Calculated properties

cubic aluminum arsenide (AlAs) (F-43m), tensile axis ∥ [210], all other σij = 0
functional: r2SCAN
ε_trans along [001] at ε_axial = +15%: -7.0 %
ε_trans along [001] at ε_axial = +17.5%: -8.5 %
ε_trans along [001] at ε_axial = +20%: -10.0 %
ε_trans along [001] at ε_axial = +22.5%: -11.7 %
ε_trans along [001] at ε_axial = +25%: -13.6 %
ε_trans along [001] at ε_axial = +27.5%: -16.1 %

cubic tantalum monocarbide (TaC) (Fm-3m), tensile axis ∥ [111], all other σij = 0
functional: r2SCAN
transverse strain perpendicular to the loading direction and to [1-10] at 1% tensile strain: -0.3 %
transverse strain perpendicular to the loading direction and to [1-10] at 2.5% tensile strain: -0.6 %
transverse strain perpendicular to the loading direction and to [1-10] at 5% tensile strain: -1.2 %
transverse strain perpendicular to the loading direction and to [1-10] at 7.5% tensile strain: -1.7 %
transverse strain perpendicular to the loading direction and to [1-10] at 10% tensile strain: -2.2 %

copper (Cu) (Fm-3m), ordered alloy with lead at a site fraction x = 1/16 on the copper sublattice, neutral Cu15Pb cell of space group Im-3m, uniaxial tension along [110], other stress components relaxed
functional: r2SCAN
ε_trans along [001] at ε_axial = +1%: -0.9 %
ε_trans along [001] at ε_axial = +2.5%: -2.2 %
ε_trans along [001] at ε_axial = +5%: -4.6 %
ε_trans along [001] at ε_axial = +6.2%: -6.0 %
ε_trans along [001] at ε_axial = +6.8%: -6.6 %
ε_trans along [001] at ε_axial = +7.5%: -7.4 %

cubic gallium antimonide (GaSb) (F-43m), [110] compression with full transverse and shear relaxation
functional: r2SCAN
transverse strain ε_[001] under an applied compressive strain of 0.8%: 0.3 %
transverse strain ε_[001] under an applied compressive strain of 2%: 0.8 %
transverse strain ε_[001] under an applied compressive strain of 4%: 1.6 %
transverse strain ε_[001] under an applied compressive strain of 6%: 2.4 %
transverse strain ε_[001] under an applied compressive strain of 8%: 3.2 %
transverse strain ε_[001] under an applied compressive strain of 10%: 4.0 %

molybdenum (Mo) (Im-3m), ordered alloy with selenium at a site fraction x = 1/16 on the molybdenum sublattice, neutral Mo15Se supercell, space group Pm-3m, uniaxial tension along [100], transverse stresses relaxed
functional: r2SCAN
ε_trans along [010] at ε_axial = +13.3%: -4.0 %
ε_trans along [010] at ε_axial = +15%: -4.6 %
ε_trans along [010] at ε_axial = +17.5%: -5.9 %

indium(III) phosphide (InP) (F-43m), ordered alloy with tin at a site fraction x = 1/8 on the indium sublattice, cell formula In7SnP8, SG F-43m, charge 0, tensile axis [111], other σij = 0
functional: r2SCAN
ε_trans along [1-10] at ε_axial = +15%: -2.8 %
ε_trans along [1-10] at ε_axial = +17.5%: -2.9 %
ε_trans along [1-10] at ε_axial = +18.8%: -2.9 %
ε_trans along [1-10] at ε_axial = +20%: -2.8 %

tetragonal titanium aluminide (TiAl) (P4/mmm), L1₀, uniaxial compressive stress along [100], all other stress components zero
functional: r2SCAN
remark: run without spin, though a magnetic state lies lower at the highest stress
transverse strain perpendicular to the loading direction and to [010] at 12% compressive strain: 5.7 %
transverse strain perpendicular to the loading direction and to [010] at 14% compressive strain: 7.2 %
transverse strain perpendicular to the loading direction and to [010] at 16% compressive strain: 8.7 %

cubic CuZn (Pm-3m), tensile axis ∥ [100], all other σij = 0
functional: r2SCAN
transverse strain perpendicular to the loading direction and to [010] at 1% tensile strain: -0.5 %
transverse strain perpendicular to the loading direction and to [010] at 2.5% tensile strain: -1.2 %
transverse strain perpendicular to the loading direction and to [010] at 3.1% tensile strain: -1.4 %
transverse strain perpendicular to the loading direction and to [010] at 3.8% tensile strain: -1.7 %
transverse strain perpendicular to the loading direction and to [010] at 4.4% tensile strain: -2.0 %
transverse strain perpendicular to the loading direction and to [010] at 5% tensile strain: -2.3 %

cubic ruthenium aluminide (RuAl) (Pm-3m), tensile axis ∥ [210], all other σij = 0
functional: r2SCAN
ε_trans along [001] at ε_axial = +1%: -0.4 %
ε_trans along [001] at ε_axial = +2.5%: -0.9 %
ε_trans along [001] at ε_axial = +5%: -1.6 %
ε_trans along [001] at ε_axial = +7.5%: -2.3 %
ε_trans along [001] at ε_axial = +10%: -2.8 %
ε_trans along [001] at ε_axial = +12.5%: -3.3 %

tungsten (W) (Im-3m), ordered alloy with lanthanum at a site fraction x = 1/16 on the tungsten sublattice, neutral W15La supercell, space group Pm-3m, uniaxial tension along [100], transverse stresses relaxed
functional: r2SCAN
ε_trans along [010] at ε_axial = +1%: -0.3 %
ε_trans along [010] at ε_axial = +2.5%: -0.6 %
ε_trans along [010] at ε_axial = +5%: -1.3 %
ε_trans along [010] at ε_axial = +7.5%: -1.9 %
ε_trans along [010] at ε_axial = +10%: -2.6 %
ε_trans along [010] at ε_axial = +12.5%: -3.4 %

BaSnO3 (Pm-3m), cubic perovskite structure, in tension along [100], other stresses relaxed
functional: r2SCAN
ε_trans along [010] at ε_axial = +1%: -0.2 %
ε_trans along [010] at ε_axial = +2.5%: -0.6 %
ε_trans along [010] at ε_axial = +5%: -1.1 %

cubic indium sesquioxide (In2O3) (Ia-3), bixbyite, tensile strain along [111] with the remaining stresses zero
functional: r2SCAN
transverse strain perpendicular to the loading direction and to [2-1-1] at 13.3% tensile strain: -3.4 %
transverse strain perpendicular to the loading direction and to [2-1-1] at 15% tensile strain: -3.7 %
transverse strain perpendicular to the loading direction and to [2-1-1] at 17.5% tensile strain: -3.9 %

hexagonal tungsten carbide (WC) (P-6m2), WC structure, under uniaxial compressive stress along [10-10]
functional: r2SCAN
transverse strain perpendicular to the loading direction and to [-12-10] at 0.8% compressive strain: 0.1 %
transverse strain perpendicular to the loading direction and to [-12-10] at 2% compressive strain: 0.2 %
transverse strain perpendicular to the loading direction and to [-12-10] at 4% compressive strain: 0.5 %
transverse strain perpendicular to the loading direction and to [-12-10] at 6% compressive strain: 0.6 %
transverse strain perpendicular to the loading direction and to [-12-10] at 8% compressive strain: 0.8 %
transverse strain perpendicular to the loading direction and to [-12-10] at 10% compressive strain: 0.9 %